Compound; Case; Functional; Remark; Maximum restoring force on the departing fragment [eV/Å]; Δz at F_max for the departing fragment [angstrom]
initially bare Al(100), then modified (added Cl: 6.3 per nm²); recoil ejection of AlCl2 from the surface, kick along the outward normal to the group AlCl2 as a whole, which has 2 Al-Cl bonds to the surface and whose Al lies 1.81 Å below the highest atom, 1.27 nm² cell at 0 K, one trajectory after a recoil of 2.807 eV, the departing fragment being the kicked atoms with any ligands that hung on them, less any that have broken away; r2SCAN molecular dynamics; -; 2.42; 0.88
a-HfO2, initially bare, with O swapped for 2 Cl at 5.0 nm⁻²; recoil ejection of HfCl3 from the surface, kick along the outward normal to the group HfCl3 as a whole, which has 1 Hf-O and 2 Hf-Cl bonds to the surface and whose Hf lies 1.94 Å below the highest atom, 1.19 nm² cell at 0 K, one trajectory after a recoil of 2.429 eV, the departing fragment being the kicked atoms with any ligands that hung on them, less any that have broken away; r2SCAN molecular dynamics; "may be off, as the trajectory didn't conserve energy well; a learned potential made the glass"; 1.60; 0.50